Simulation summary

PET-OMat-S (machine-learned potential) run on Mg5SSe4 [Immm], (010) surface, 10.8 Å film finished: E_surf = 0.3 J m-2
optPBE-vdW run on stannite-type Cu2CdSnTe4, Fe_Cu center, 12.5% Fe (remark: doubtful: the moment doesn't fit the electron count, so bands are partly filled on this k-mesh) finished: total spin moment per cell = 3.163 μB, maximum spin magnetic moment on a single atom = 2.840 μB
LDA run on MoNi8 [I4/mmm] finished: density of states within about 0.4 eV of the Fermi energy = 1.272 states/eV per atom
BEEF-vdW run on Ba5Sr4Mg [P4/mmm] (remark: doubtful: it includes the strain energy of another functional's geometry) finished: formation energy per atom = 0.0 eV/atom
r2SCAN run on Ru2AuAl3 [P4/mmm] finished: length of lattice vector a = 3.075 angstrom, cell length c = 8.898 angstrom, crystallographic density Dx = 9.476 g/cm³, average nearest-neighbor distance = 2.577 angstrom, closest atom–atom distance = 2.519 angstrom
PBEsol+DMFT run on Ag2Fe2Rh8AlGa3 [I4/mmm] finished: maximum long-time d-shell magnetic moment in the paramagnetic phase = 2.960 μB, largest instantaneous d-shell moment m_inst = 3.102 μB
HSE06 run on La2Pt3NiIn2 [P3m1], (11-20) slab, 6.9 Å film finished: work function φ = 3.3 eV
PBEsol+DMFT run on inverse Heusler Fe2NiGa, (110) slab, 8.0 Å film finished: theoretical VBM–CBM gap = 0.0 eV
r2SCAN run on hcp Ag [P63/mmc], Fe substituting for Ag, 1 in 36 finished: length of lattice vector a = 2.894 angstrom, cell length c = 4.759 angstrom, ⟨dNN⟩ (dopant site, 12-fold coordination) = 2.871 angstrom, atomic volume change ΔΩ/Ω0 = -0.532 %
r2SCAN run on LiFeSn2O6 [C2/c], (001) slab, 5.5 Å film (remark: not the ground state; doubtful: the result may have an error that comes from the set-up or the analysis) finished: maximum spin magnetic moment on a single atom = 3.868 μB
r2SCAN run on CsRbNiCl5 [Imm2] finished: vt (polycrystal) = 1.482 km/s, Debye temperature (elastic) = 156.3 K
PET-OMat-S (machine-learned potential) run on Fe4Rh5Cu [P4/mmm] finished: Hill-averaged shear modulus GH = 65.06 GPa, VRH-averaged elastic modulus E = 174.0 GPa, elastic constant C11 = 217.4 GPa, elastic constant C12 = 166.8 GPa, elastic constant C13 = 153.3 GPa, elastic constant C33 = 221.4 GPa
r2SCAN run on HgZn7S4Te4 [P3m1], neutral V_Zn center (site 4 of 7), 48-atom cell finished: average outward displacement of the defect's nearest neighbors = 0.063 angstrom, maximum atomic displacement in the host lattice = 0.246 angstrom
PBEsol run on Ca4YSe5 [I4/mmm], (110) slab, 11.6 Å film finished: work function φ = 2.6 eV
LDA run on Sc2AlN3, film with its surfaces parallel to the (100) planes, about 11 Å thick ({211} on the underlying cubic axes), with In for the outermost Sc finished: work function φ = 5.3 eV
optB88-vdW run on hcp Ba [P6_3/mmc], (10-10) slab, 3.8 Å film finished: density of states within about 0.2 eV of the Fermi energy = 2.123 states/eV per atom
r²SCAN+D3(BJ)-ATM run on RbNaCdO2 [C2/c], (001) slab, 9.6 Å film finished: conduction band minimum below the vacuum level = 1.9 eV
PBEsol run on ZrPd6Zn [P4/mmm], neutral V_Pd center (site 2 of 2), 32-atom cell finished: density of states within about 0.4 eV of the Fermi energy = 0.604 states/eV per atom
SevenNet-0 (machine-learned potential) run on TiW5Cu2 [P-4m2] finished: atomic volume = 15 A^3/atom
r2SCAN run on Ru, Mn_Ru center, 1 in 36 finished: energy of substitution = 0.5 eV
r2SCAN run on Hf2Fe3Al [P63/mmc] finished: density of states within about 0.4 eV of the Fermi energy = 0.603 states/eV per atom, spin polarisation of the electronic states near the Fermi level = -11.76 %, maximum spin magnetic moment on a single atom = 2.102 μB
HSE06 run on CaMgP [I4/mmm], In substituting for Mg, 1 in 10 (remark: doubtful: it includes the strain energy of another functional's geometry) finished: energy of substitution = 0.9 eV
r2SCAN run on AgTl2I3 [R-3], Te_I center (1-fold site), 1 in 18 finished: energy of substitution = 1.9 eV
HSE06 run on Ir3Rh [Pm-3m] finished: density of states within about 0.2 eV of the Fermi energy = 0.820 states/eV per atom